First-principles data

Task: estimate the r²SCAN shifted to the HSE06 gap result for Cs3 La1 Nb2 O8 (space group P-3m1, no. 164).
Answer: zero-frequency electronic refractive index 1.80, electronic dielectric constant 3.24, n at 589 nm 1.83, long-wavelength birefringence 0.037, 589 nm birefringence 0.039 and constringence 40

Q: What does r²SCAN+rVV10 shifted to the HSE06 gap give for Pb1 Te2 (space group Pa-3, no. 205)?
A: The zero-frequency electronic refractive index is 3.52, the electronic dielectric constant is 12.4, the n at 589 nm is 3.86, the photon energy at which the direct absorption coefficient reaches 1 μm⁻¹ is 1.24 eV, the computed energy difference ΔE (absorption onset minus band gap) is 0.59 eV and the photon energy at which the direct absorption coefficient reaches 10 μm⁻¹ is 1.49 eV.

Q: What does r²SCAN shifted to the HSE06 gap give for Ba2 La1 O6 Ta1 (space group R-3, no. 148)?
A: The zero-frequency electronic refractive index is 2.02, the electronic dielectric constant is 4.06, the n at 589 nm is 2.06, the long-wavelength birefringence is 0.023, the 589 nm birefringence is 0.025 and the constringence is 36.

Task: estimate the r²SCAN+U shifted to the HSE06 gap result for Ba3 Ce1 Fe2 O8 (space group P-3m1, no. 164).
Answer: zero-frequency electronic refractive index 1.98, electronic dielectric constant 3.93, n at 589 nm 2.04, long-wavelength birefringence 0.129, 589 nm birefringence 0.142 and constringence 22

Task: estimate the r²SCAN+rVV10 shifted to the HSE06 gap result for Rb4Ce3DyS8 (space group R-3m).
Answer: zero-frequency electronic refractive index 2.00, electronic dielectric constant 3.99, n at 589 nm 2.05, long-wavelength birefringence 0.087, 589 nm birefringence 0.102 and constringence 24

Task: estimate the r²SCAN+rVV10 shifted to the HSE06 gap result for K3PrTm2Se6 (space group C2/m).
Answer: zero-frequency electronic refractive index 2.28, electronic dielectric constant 5.19, n at 589 nm 2.42, long-wavelength birefringence 0.129, 589 nm birefringence 0.177 and constringence 11

Task: estimate the r²SCAN+rVV10 shifted to the HSE06 gap result for C10H6N2O4 (space group C2/c, no. 15).
Answer: zero-frequency electronic refractive index 1.86, electronic dielectric constant 3.44, n at 589 nm 1.94, long-wavelength birefringence 0.395, 589 nm birefringence 0.489 and constringence 13

Q: What does r²SCAN+rVV10 shifted to the HSE06 gap give for C12H14Cl2N2Sn (space group P21/c, no. 14)?
A: The zero-frequency electronic refractive index is 1.80, the electronic dielectric constant is 3.25, the n at 589 nm is 1.86, the long-wavelength birefringence is 0.209, the 589 nm birefringence is 0.231 and the constringence is 20.